Calculated properties

Within GGA-PBEsol, perovskite SrZrO3 with 4 Ca for Sr in 8 formula units (one quasi-random cell, stress-free) (remark: not checked against measurements; the perovskite cell's tilts and polarity may come from its cation order) is found to have an E − 0.5 E(perovskite SrZrO₃) − 0.5 E(perovskite CaZrO₃) of 48.3 meV per formula unit.

Within HSE06 on r²SCAN geometries, an O atom (bonded to 2 In and 1 Zn at 1.95 to 2.08 Å) in InGaZnO₄ (amorphous) (quenched, defect-free, sample ID 7) (remark: such values missed their lab check; a learned potential made the glass) is found to have a ¹⁷O quadrupolar coupling constant C_Q of 5.01 MHz.